CuRu<sub>2</sub> (P4/mmm) (at the lattice parameters of Al<sub>2</sub>Cu) was studied in LDA (VWN), where its calculated electronic band gap equals 0.00 eV.
Within HSE06@PBE, Ge<sub>2</sub>HfO<sub>5</sub>Zn (P3m1) (remark: doubtful: the step to a band edge, which was taken from another method's bands, may not hold here) is found to have a calculated electronic band gap of 1.93 eV.